Calculated properties

## KMnP in P4/nmm, (100) slab, 5.7 Å thick film
PBE results
remark: not the ground state
net spin moment: 0.85 μ_B/atom

## FeNiTlS2 in I-4m2
PBEsol results
remark: not the ground state
net spin moment: 0.42 μ_B/atom

## CdCuAl4O8 in F-43m
PBEsol results
net spin moment: 0.07 μ_B/atom

## L12 Fe3Pt, (111) slab, 8.5 Å thick film
PBEsol results
net spin moment: 2.14 μ_B/atom

## Co3NiB2 in Fmm2
revPBE results
net spin moment: 0.42 μ_B/atom

## Co2Ni2Cu, (001) film, about 12 Å thick (on the ordered crystal's own axes), with Pt for the outermost Co
PBEsol results
net spin moment: 0.58 μ_B/atom

## CoIr2 in C2/c, (001) slab, 6.5 Å thick film
r²SCAN results
remark: doubtful
net spin moment: 0.71 μ_B/atom

## CoFe, (110) film, about 12 Å thick, with Ru for the outermost Fe
PBE results
net spin moment: 2.07 μ_B/atom

## Fe, (001) film, about 14 Å thick
r²SCAN results
net spin moment: 2.68 μ_B/atom

## CaCoNiP2 in I-4m2, (100) slab, 7.7 Å thick film
PW91 results
net spin moment: 0.00 μ_B/atom

## Ta3CrTe4Se4, 2D sheet
LDA results
remark: not the ground state
net spin moment: 0.18 μ_B/atom

## Mn2Au5 in C2/m, (100) slab, 13.5 Å thick film
LDA results
net spin moment: 1.20 μ_B/atom

## cobalt (Co), (111)-oriented film, thickness ~8 Å, Ru replacing the outermost Co atoms
revPBE results
net spin moment: 0.61 μ_B/atom

## MnTiSb2 in P-3m1
PBEsol results
net spin moment: 0.92 μ_B/atom

## CsKMnH6 in F-43m
AM05 results
net spin moment: 0.33 μ_B/atom

## TiVO4 in I-4m2, (100) slab, 3.8 Å thick film
PBE results
net spin moment: 0.15 μ_B/atom

## MnCoAs in Pmm2, (100) slab, 12.4 Å thick film
LDA results
net spin moment: 0.98 μ_B/atom

## WVO4 in Cmmm, (010) slab, 10.3 Å thick film
PBE results
net spin moment: 0.37 μ_B/atom

## AuH4CoO4 in P-1
r²SCAN+rVV10 results
net spin moment: 0.22 μ_B/atom

## Fe3Sn in P63/mmc, (0001) slab, 4.3 Å thick film
PBEsol results
net spin moment: 1.86 μ_B/atom

## TiAg3 in Pm-3m, (111) slab, 9.4 Å thick film
PBEsol results
net spin moment: 0.50 μ_B/atom

## wolframite nickel tungstate
LAK results
net spin moment: 0.33 μ_B/atom

## AgCrSTe in Cm
LDA results
net spin moment: 0.75 μ_B/atom

## 1T-chromium ditelluride, 2D sheet, 2 layers thick
HSE06 results
net spin moment: 0.89 μ_B/atom

## VFeCo2N in Pmmm
optB88-vdW results
net spin moment: 0.56 μ_B/atom

## VGeO4 in Cmmm, (100) slab, 12.7 Å thick film
PBEsol results
net spin moment: 0.16 μ_B/atom

## CoCu2 in Fm-3m
PBE results
net spin moment: 0.57 μ_B/atom

## manganese(II) oxide (MnO), (001)-oriented film, thickness ~11 Å, Ni replacing the outermost Mn atoms
PBE results
net spin moment: 1.62 μ_B/atom

## Mn3IrN in R-3m
LDA results
remark: not the ground state
net spin moment: 1.22 μ_B/atom

## RhCo2Ni in Pmm2
PBE results
net spin moment: 1.24 μ_B/atom

## CoPd2Ni in Pmm2, (110) slab, 10.6 Å thick film
PBEsol results
net spin moment: 0.84 μ_B/atom

## cobalt chloride (CoCl2) in P-3m1, 2D sheet, 2 layers thick
LDA (VWN)+U results
net spin moment: 1.00 μ_B/atom